Computed values

crystal  symmetry  case  theory  remark  result
clean W(110) compared with amorphous SiO<sub>2</sub> with an OH density of 4.1 nm⁻²  -  initial uptake of (tert-butylimido)tris(dimethylamido)tantalum with no inhibitor, at 10 Pa precursor  transition-state theory on optB88-vdW//r²SCAN+rVV10 (no better than guessing on published processes)  r2SCAN+rVV10 missed its lab check on sticking probabilities; first steps on ideal surfaces, not a film's selectivity; one patch of a glass that a learned potential made; the slab has a lower form; this approach missed its lab check on selectivity; uptake on W(110) may be too high  base-10 logarithm of the uptake rate on W(110) relative to SiO<sub>2</sub> at 150 °C 0.0; base-10 logarithm of the uptake rate on W(110) relative to SiO<sub>2</sub> at 250 °C 0.0; base-10 logarithm of the uptake rate on W(110) relative to SiO<sub>2</sub> at 350 °C 0.0
Hf<sub>2</sub>Si<sub>2</sub>O<sub>5</sub>N<sub>2</sub> in the amorphous state  -  reaction Si-O + H2O → Si-OH + H-O of one molecule with one Si-O bond, lowest located in a site search for this bond type  r²SCAN on r²SCAN+rVV10 geometries  barely checked against measurements; a learned potential made the glass; probably about 0.2 eV too low, to judge by coupled cluster on molecules; the search is unsure in glasses with a metal; the attacked bond doesn't fully break  TS energy (relative to the isolated molecule and bare glass) 0.06 eV
monoclinic zirconia  -  H<sub>i</sub>–V<sub>O</sub>, charge -2, spin 1/2, on the O site with 4 Zr at a mean 2.21 Å, about C1 symmetry, nucleus: Zr with 6 O at 2.08 to 2.27 Å, 3.44 Å from the atom with the most spin  r²SCAN on HSE06 geometries  hardly checked against measurements for such a metal; the orbital term is left out, and may be large; the isotropic part lacks core polarization; in a test radical the isotropic part was over 25% off the all-electron value  ⁹¹Zr dipolar hyperfine term T (A∥ = a<sub>iso</sub> + 2T) -6.06 MHz
In-site-doped InGaZnO<sub>4</sub> (R3m, Sc/(Sc + In) = 6.25 at.%, N_Sc = 7.7×10²⁰ cm⁻³)  -  host crystal with unmixed Ga and Zn layers at its undoped r2SCAN lattice constants, regularly spaced neutral dopants, without spin-orbit effects  LAK on r²SCAN geometries  not checked against measurements  impurity scattering potential for electrons (rms matrix element times cell volume) at q = 0.60 Å⁻¹ and 1.09 eV from the conduction band edge 54 eV Å³
GeSi3  P-4m2  Au on Ge's site, an ordered alloy  r2SCAN  the spin is unsure  no. of unpaired electrons for defect charge 0 1; no. of unpaired electrons for defect charge -1 0.0; m<sub>loc</sub>(Au), q = 0, PAW-sphere projection 0.12 Bohr magnetons
4H-SiC  P63mc  O on C's site next to a vacancy of C, in its lowest form at each charge  DD-r²SCAN  not checked against measurements  ε(1+/0) − E<sub>v</sub> 1.93 eV; d(E<sub>T</sub> − E<sub>V</sub>)/dp, +1/0 level 5 meV/GPa; d[E<sub>C</sub> − ε(+1/0)]/dP -2 meV/GPa
SiCl2F2 adsorbed on Si-terminated CoSi2(111)  -  -  RPBE//rev-vdW-DF2  the same calculation in rev-vdW-DF2 missed its lab check  surface binding energy of the adsorbate, E<sub>b</sub> (negative if bound) 0.17 eV; formation energy referenced to gas-phase HF, SiH<sub>4</sub>, HCl and H<sub>2</sub> -3.52 eV
Mo(CO) adsorbed on the (110) facet of Mo<sub>3</sub>Si with Si as the terminating layer  -  -  r²SCAN+rVV10//rev-vdW-DF2  the same calculation in rev-vdW-DF2 missed its lab check  reaction energy to form it from solid molybdenum and gaseous CH<sub>4</sub>, H<sub>2</sub>O and H<sub>2</sub> 2.48 eV
a-Al<sub>2</sub>O<sub>3</sub> with OH coverage of 7.2 nm⁻²  -  surface O atom (bonded to H and Al, and to Al of the adsorbate; level with the adsorbate-free surface's top heavy atom) beside intact adsorbed AlMe2(OiPr), at a coverage of 0.90/nm²  r²SCAN+rVV10  one small patch, and a learned potential made the glass; the surface is metastable, as it has a lower form; a bond of the surface opens  r(O-H) 0.96 Å; r(O-Al) 1.80 Å; d(O–Al_ads) 1.90 Å
cubic Y2O3  Ia-3  interstitial O next to interstitial O, charge 0  r2SCAN  such values missed their lab check, which had only other elements  initial-state Y 3d core-level shift ΔE<sub>B</sub> with respect to the perfect crystal for the atom at 1.6 Å from the defect centre 0.15 eV; initial-state Y 3d core-level shift ΔE<sub>B</sub> with respect to the perfect crystal for the atom at 2.4 Å from the defect centre 0.14 eV; initial-state Y 3d core-level shift ΔE<sub>B</sub> with respect to the perfect crystal for the atom at 2.5 Å from the defect centre -0.06 eV; initial-state Y 3d core-level shift ΔE<sub>B</sub> with respect to the perfect crystal for the atom at 3.4 Å from the defect centre -0.25 eV; initial-state Y 3d core-level shift ΔE<sub>B</sub> with respect to the perfect crystal for the atom at 3.8 Å from the defect centre 0.07 eV
gas-phase dissociative ionization e⁻ + GaMe(NMe2)2 → GaMe(NMe2)⁺ + NMe2 + 2 e⁻  -  -  r²SCAN-D4//ωB97X-D3(BJ)  not checked against measurements  thermochemical onset at 0 K 9.11 eV
fluorinated w-ZnO(10-10) (11.9 F/nm²)  -  reaction Zn* + F* + HBr(g) → ZnBr* + HF(g) at a top Zn atom (originally bonded to 4 F and 1 O), 1.34 nm² supercell  ωB97M-V//r²SCAN+rVV10  not checked against measurements; the surface is metastable, as it has a lower form  ΔE<sub>rxn</sub> for the ligand-uptake step -0.76 eV
gas-phase reaction CH3N(CH3)CH2C(CH3)O → CH3C(CH2)O + N(CH3)2  -  -  a collision-limit estimate on PBE0-D3(BJ) with Lindemann falloff  not checked against measurements  log10 of the upper-bound first-order rate constant (s⁻¹) at 300 °C under 100 Pa of N<sub>2</sub> -5.8
substitutional O impurity at a lattice site 2.2 Å beneath the (0001) surface of Ti  -  O shifts off the site during geometry optimization  BEEF-vdW on rescaled rev-vdW-DF2 geometries  the same calculation in rev-vdW-DF2 missed its lab check on pure metals; magnetic, but relaxed without spin; a whole plane shifted sideways, so it may depend on the slab's size; metastable, as a structure with a displaced host atom lies over 1 eV lower  formation energy of substitutional O on the Ti site relative to H<sub>2</sub>O(g) − H<sub>2</sub>(g) and Ti(s) -0.93 eV; segregation energy E<sub>seg</sub> with respect to the same type of site at a depth of 4.5 Å (negative if this site is favoured) 0.10 eV
uncovered (0001) face of cobalt  -  Cl atom (bonded to 3 Co of the surface; one of 2 alike) of reacted AlCl3 (split into AlCl (on Co) and 2 × Cl (on Co)), at a coverage of 1.19/nm²  r²SCAN+rVV10  other products may be lower  length of the shortest bond from chlorine to surface cobalt 2.31 Å; d<sub>max</sub>(Cl–Co) to the surface 2.37 Å; vertical distance above the highest heavy atom of the adsorbate-free surface 1.9 Å
β-silicon nitride  -  point defect N<sub>Si</sub>, in the q = -1 charge state  r2SCAN  -  Bader charge on a single N atom at 3.6 Å from the defect centre -2.31 e